Compound, Symmetry, Functional, Result
La3Al3Si2, Cmcm, DFT (r2SCAN), interband ε2 (3 eV) 14; interband ε2 (5 eV) 8.5
Li4GeTcO6, "C2, monoclinic", DFT (r2SCAN), energy of formation -2.05 eV per atom
LaPtZn4, Pmma, DFT (r2SCAN), states at the Fermi level 0.53 per eV per atom
Y6Ge3AsS2, C2/m, DFT (r2SCAN), quadrupole coupling size (S) 2.03 MHz; highest NQR line (S) 1.09 MHz
FeCo3, Pm-3m, DFT (r2SCAN), states at the Fermi level per eV per atom of its element (Fe 3d) 0.35; states at the Fermi level per eV per atom of its element (Co 3d) 0.47
La3RhPt8, "R-3m, rhombohedral", DFT (r2SCAN), calculated band gap with spin-orbit coupling 0.00 eV
Tl3Sc3PaS8, "R-3m, rhombohedral", r²SCAN+rVV10, nearest neighbours (Sc–S) 2.60 Å; nearest neighbours (Pa–S) 2.71 Å; nearest neighbours (Tl–S) 3.20 Å
MgNi4O8, "R-3m, rhombohedral", hybrid DFT (HSE06), sizes of the largest moments within atomic spheres (Ni) 1.73 μB